1. adlayer of Me-amd on Si-terminated MnP-type RhSi(011) (axes b < a < c), 1.58 nm² cell, Me-amd: N,N'-dimethylacetamidinate: rev-vdW-DF2 (remark: a forced packing, past saturation) work function (5.1 per nm²) 4.79 eV, mean Bader charge per adsorbate (5.1 per nm²) -0.73 e
2. amorphous Ga₂O₃ (a-Ga₂O₃), O atom (bonded to 3 Ga; to 2 Ga without the defect; 3.65 Å from the defect) at interstitial H (charge -1; as a hydroxyl; nearest metals Ga at 2.5 Å, Ga at 2.5 Å, Ga at 2.6 Å, Ga at 2.7 Å and Ga at 2.7 Å): LAK on r²SCAN geometries (remark: such values missed their lab check; a learned potential made the glass; metals trap two of the electrons, and in HSE06 such forms are almost never as stable as charge +1; includes a lasting rearrangement of the glass) quadrupole coupling C_Q of ¹⁷O 4.53 MHz
3. gas-phase reaction AlF3(SMe2) → AlF3 + Me2S: PBE0-D3(BJ) Al-S distance to the leaving ligand in the reactant 2.385 Å, total Wiberg-Mayer bond order to the leaving ligand 0.50, relaxed force constant of the bond that breaks 99 N/m, Bader charge on the leaving ligand in the reactant 0.08 e, electronic dissociation energy to unrelaxed fragments 167 kJ/mol
4. the gas-phase reaction Si(CH3)3(NHSi(CH3)3) + SiH(NH2)3 → SiH(CH3)3 + Si(CH3)3(NHSi(NH2)3), second reactant: a molecular model of a hydride on nitride; surface modeled: silicon nitride: ωB97X-D3(BJ) Si-N distance (reacting bond in the first reactant) 1.73 Å, Si-N Mayer bond order (reacting bond in the first reactant) 1.08, Hirshfeld charge on the Si at the reaction site in the first reactant 0.42 e, Si-H distance (reacting bond in the second reactant) 1.49 Å, Si-H Mayer bond order (reacting bond in the second reactant) 0.95, Hirshfeld charge on the Si in the second reactant 0.42 e
5. amorphous InGaZnO₄ (a-InGaZnO₄), Zn atom (bonded to 4 O; 3.73 Å from the defect) at an O vacancy holding one H (charge -1; as H on metal; the missing O was bonded to 2 Ga and 2 Zn; nearest metals Zn at 2.0 Å, Ga at 2.0 Å, Zn at 2.0 Å, Ga at 2.4 Å and Zn at 3.3 Å): LAK on r²SCAN geometries (remark: such values missed their lab check; a learned potential made the glass; metals trap two of the electrons, and in HSE06 such forms are almost never as stable as charge +1) quadrupole coupling C_Q of ⁶⁷Zn -18.1 MHz
6. CH₂CHCHC/θ-CuAl₂(001) (Al-terminated): r²SCAN+rVV10//rev-vdW-DF2 (remark: the same calculation in rev-vdW-DF2 missed its lab check) formation energy (against CH4(g) and H2(g)) 4.50 eV
7. 4H-SiC, B–F complex (BC–FC), 4H polytype, charge +1, spin 1/2, on the quasi-cubic site of C and the quasi-cubic site of C, about C1 symmetry, nucleus: F with 2 Si at 1.84 to 1.86 Å, part of the defect, 2.54 Å from the atom with the most spin: HSE06 (remark: this charge is never the stable one) net spin on the atom (in its Voronoi cell) 0.115 electrons, net s spin on the atom (in its PAW sphere) 0.015 electrons, net p spin on the atom (in its PAW sphere) 0.021 electrons
8. the gas-phase reaction Al(C2H5)2(CH3O) → Al(C2H5)(CH3O)(CH2) + CH3: RPBE//PBE0-D3(BJ) (remark: not checked against measurements) reaction enthalpy at 298 K 310.1 kJ/mol
9. otherwise H-terminated diamond (111) surface, reaction H(g) + Cl* → HCl(g) (abstraction by a radical) at a surface C atom, a neighbouring C bears H, 0.88 nm² cell: RPBE//r²SCAN+rVV10 (remark: not checked against measurements) adsorption energy before reaction (negative if bound) 0.04 eV, reaction energy (from the separated reactants to the separated products) -1.34 eV, reaction energy (from the separated reactants to the adsorbed products, before desorption) -1.25 eV, desorption energy of the gaseous product -0.09 eV
10. wet-etch step in which HCl in water breaks the Si-O bond of the SiO₂ cluster model Si(OSiH₃)₂(OH)-OSiH₃, 3 further explicit waters, etchant at 1 mol/L, its parts already together, an alternative to the lowest path found, associative path: LC-ωPBE-D3(BJ)/SMD//B3LYP-D4 (remark: this method missed its lab check) Gibbs energy barrier at 25 °C (largest rise from the reactants or any minimum reached first) 90.8 kJ/mol
11. solid Al(C4H11N)(Me)Cl2 (C4H11N has SMILES CC(C)(C)N), molecular crystal, space group P212121, 4 formula units per primitive cell: rev-vdW-DF2 shortest intermolecular Cl-Al contact 4.00 Å
12. gaseous Ti(OtBu)4: PBE0-D3(BJ) dipole moment 1.62 D, HOMO energy -7.27 eV, calculated HOMO-LUMO gap 6.83 eV, zero-point energy 1320.4 kJ/mol, standard entropy at 298 K 778 J/(mol K), harmonic wavenumber of the strongest infrared band 1215 cm-1
13. gaseous SiF3(OEt)⁻, doublet, anion of: ethoxytrifluorosilane: ωB97X-D3(BJ) (remark: the ion is at best metastable) Hirshfeld charge on the Si atom 0.24 e, least positive Hirshfeld charge on one F atom -0.32 e, most positive Hirshfeld charge on one F atom -0.27 e, Hirshfeld charge on the ethoxo ligand -0.38 e, Hirshfeld spin population on the Si atom 0.64, lowest Hirshfeld spin population on one F atom 0.02
14. [B(C₂H₄NO₂)(OH)₂] in water, tetrahedral, singlet, ligand bound by 1 amine N and 1 carboxyl O; ligand, in any protonation state: glycinate: ωB97M-V/SMD//B3LYP-D4 with no outer waters intrinsic atomic orbital charge on B 0.91 e, intrinsic atomic orbital charge on the glycinate ligand -0.12 e, mean intrinsic atomic orbital charge per hydroxide ligand -0.40 e, intrinsic atomic orbital charge on the most positive H 0.404 e
15. interstitial H near the interface of HfO2/SiO2 on Si0.75Ge0.25(001) strained to Si, 0.7 Å into the amorphous SiO2 from interface 4, the lower (001) face of Si0.75Ge0.25 against SiO2, bonded to 1 O at charge +1, bonded to 1 Si at charge -1: HSE06 (remark: one site in one model; not converged with the cell's size; its depth differs with its charge; this method missed its lab check) transition level above valence band of Si0.75Ge0.25 (+1/-1) 0.16 eV, transition level below conduction band of Si0.75Ge0.25 (+1/-1) 0.75 eV, transition level above valence band of amorphous HfO2 (+1/-1) 3.67 eV, transition level below conduction band of amorphous HfO2 (+1/-1) 1.88 eV, transition level above valence band of amorphous SiO2 (+1/-1) 4.25 eV, transition level below conduction band of amorphous SiO2 (+1/-1) 3.22 eV
16. aqueous [Cu(C2HO4)(H2O)2], roughly seesaw, singlet, ligand bound by 2 carboxyl O, protonated at carboxyl O; ligand, in any protonation state: oxalate: B3LYP-D4/C-PCM with no outer waters highest harmonic wavenumber 3836 cm-1
17. perovskite-phase SrHfO₃ with 2 nitrogen substituted for oxygen and 1 oxygen vacancy for every 8 formula units, lowest arrangement found, stress-free, space group P1, pseudocubic axes a ≤ b ≤ c, single domain at 0 K and fixed strain: r²SCAN+rVV10 with PBEsol's Born charges and ε∞ (remark: this method missed its lab check) mean static permittivity 26.8, static permittivity along a 27.0, static permittivity along b 27.7, static permittivity along c 25.7
18. Mg interstitial in a-SiBCN with 8% H, charge 0, mean over cells' lowest sites: r²SCAN+rVV10 on r²SCAN geometries (remark: not checked against measurements; the glass is a bond-switching model; the guest binds to a flaw of the glass in some cells) solution energy (against bulk Mg) -3.24 eV, solution energy (against a free Mg atom) -5.06 eV
19. Al+Mo co-substituted ZrO₂ with the tetragonal P42/nmc structure (cation-site fractions: 12.5% Al, 6.25% Mo), stress-free, one quasi-random Zr26Al4Mo2O64 cell: r²SCAN+rVV10 (remark: not checked against measurements; the tetragonal cell is distorted, and is tetragonal only on average) Hill bulk modulus 184 GPa, Hill shear modulus 67 GPa
20. amorphous gallium-zinc oxide (1:1 Ga:Zn), Zn atom (neighbours O at 1.89, 1.93, 1.97 and 2.03 Å; nearest metal Zn at 2.96 Å; 5.11 Å from the defect) at an O vacancy holding one H (charge 0; as H on metal; the missing O was bonded to 2 Ga and 1 Zn; nearest metals Ga at 1.9 Å, Ga at 1.9 Å, Zn at 2.0 Å, Ga at 3.6 Å and Ga at 3.6 Å): r²SCAN (remark: not checked against measurements; a learned potential made the glass; it may ionize in a larger cell; the isotropic part lacks core polarization; this form is never the stable one in HSE06) isotropic ⁶⁷Zn hyperfine coupling 16.3 MHz, principal ⁶⁷Zn hyperfine value (smallest in size) 14.8 MHz, principal ⁶⁷Zn hyperfine value (middle in size) 15.8 MHz, principal ⁶⁷Zn hyperfine value (largest in size) 18.5 MHz
21. initially bare AlN(10-10), after adsorbing 1.1 HCl per nm², 0.93 nm² cell: r²SCAN+rVV10 number of broken back bonds in the cell 0.0
22. elementary step *SiCl₃N(C(CH₃)(NCH₃))(CH₃) → *SiCl₂N(C(CH₃)(NCH₃))(CH₃) + *Cl over IrSi(011) (Si-terminated, cell with b < a < c): RPBE//rev-vdW-DF2 (remark: not checked against measurements; a lower, chelated state may have been missed) reaction energy (each species adsorbed separately) -1.79 eV
23. gas-phase dissociative ionization e⁻ + Rh(acac)(CO) → Rh(CO)⁺ + acac + 2 e⁻, acac: acetylacetonato: ωB97M-V//ωB97X-D3(BJ) (remark: not checked against measurements) thermochemical threshold energy at 0 K 11.00 eV
24. gaseous AsH(OH), name: hydrido(hydroxo)arsenic: ωB97M-V without VV10//ωB97X-D3(BJ) (remark: not checked against measurements) mean static electronic polarizability 5.67 Å³
25. clean Si(001)-2×1, with one P atom just under the site, reaction PH3(g) → PH2* + H* (dissociative adsorption) at the two atoms of one dimer (bare Si and bare Si), 2.36 nm² cell: r²SCAN+rVV10 (remark: this method missed its lab check on barriers; the adsorbed state is at another site) activation barrier (from the adsorbed state) 0.68 eV
26. mono-Cl-terminated Si(100)-(2×1) (one Cl bonded to each dimer atom), etch step (*Si)2(*SiCl)Si• + Br2(g) → (*Si)2(*SiCl)SiBr + Br(g) (the dangling bond taking Br from Br2), 1.18 nm² cell: rev-vdW-DF2//r²SCAN+rVV10 (remark: r2SCAN+rVV10 missed its lab check on barriers; no saddle was found; semilocal DFT tends to lower or remove radicals' barriers) overall barrier (largest rise from any state to a later one, desorption included) 0.42 eV
27. In-Ga-Zn oxide (amorphous, 3:2:1 metal atomic ratio), O atom (bonded to 1 In, 1 Ga and 1 Zn; 2.74 Å from the defect) at an O vacancy (charge 0; the missing O was bonded to 2 In and 1 Zn; nearest metals In at 1.6 Å, In at 2.3 Å, Ga at 2.8 Å, Zn at 2.9 Å and Ga at 3.4 Å): HSE06 on r²SCAN geometries (remark: such values missed their lab check; a learned potential made the glass) quadrupole coupling C_Q of ¹⁷O 4.39 MHz
28. the reaction CH3OH* → CH2OH* + H* on Mo(110) precovered with 6.2 Br per nm², 1.12 nm² cell: rev-vdW-DF2 (remark: not checked against measurements) reaction energy (each species adsorbed separately) 0.00 eV
29. restructured clean m-HfO₂(001) after substituting 2 Br for each of 5.7 O atoms per nm², 1.05 nm² cell: rev-vdW-DF2//r²SCAN+rVV10 (remark: a rebuilt layer, which a real surface needn't reach) shift of the vacuum level from the unmodified surface (against the potential deep in the slab) 0.40 eV
30. In-Ga-Zn oxide (amorphous, 4:2:3 metal atomic ratio), Zn atom (bonded to 4 O; to 5 O without the defect; 2.22 Å from the defect) at an O vacancy (charge 0; the missing O was bonded to 2 In and 2 Zn; nearest metals In at 1.7 Å, In at 2.2 Å, Zn at 2.2 Å, Zn at 2.6 Å and In at 3.4 Å): HSE06 on r²SCAN geometries (remark: such values missed their lab check; a learned potential made the glass; the sign means little, as η is near 1) quadrupole coupling C_Q of ⁶⁷Zn -11.3 MHz
31. beta-Si₃N₄, vacancy–H complex (V_N–Hᵢ), charge +1, spin 1/2, on the N site with 3 Si at a mean 1.73 Å, about Cs symmetry: HSE06 (remark: this charge is never the stable one) net spin on all the H atoms 0.21 electrons, net spin on all the N atoms 0.29 electrons, net spin on all the Si atoms 0.49 electrons
32. gas-phase oxidative addition Ir(acac)(cod) + HCl → IrH(acac)(cod)Cl, acac: acetylacetonate, cod: 1,5-cyclooctadiene: transition-state theory with Eckart tunneling on PW6B95-D3(BJ)//ωB97X-D3(BJ) (remark: the same calculation in ωB97M-V missed its lab check on rates; may be far slower at low pressure) log10 of the rate constant in cm³ molecule⁻¹ s⁻¹ (100 °C, high-pressure limit) -18.8, log10 of the rate constant in cm³ molecule⁻¹ s⁻¹ (200 °C, high-pressure limit) -17.7, log10 of the rate constant in cm³ molecule⁻¹ s⁻¹ (300 °C, high-pressure limit) -16.9, log10 of the rate constant in cm³ molecule⁻¹ s⁻¹ (400 °C, high-pressure limit) -16.4